r²SCAN predicts that AlSr2SbO5 (P21/c) has a calculated least direct gap of 3.78 eV.
HSE gives SrB2O3F2 (P321) a calculated least direct gap of 9.22 eV, a density of 4.14 g/cm³ and an energy above competing phases of 76 meV/atom.
HSE gives Dy2MgS4 (C2/m) (remark: 4f levels left out) a calculated least direct gap of 1.99 eV.
r2SCAN+U predicts that VMnMg3O5 (Cm) has a calculated least direct gap of 2.28 eV.